Computed values

compound; space group; system; functional; result
In3Pt2La3; P-62m; -; DFT-HSE06; density of states within about 0.4 eV of the Fermi level 0.518 states/eV per atom
Zn2Cd3S2Se3; R3m; (11-20) slab, 8.2 Å film; HSEsol; electron affinity 3.93 eV
GaPd2Ba; P6_3/mmc; -; PET-OMat-S (machine-learned potential); lowest optical phonon at the zone centre (negative if imaginary) 29.92 cm⁻¹
Z phase (CrNbN); -; (110) slab, 4.2 Å film; optB88-vdW; calculated band gap 0.00 eV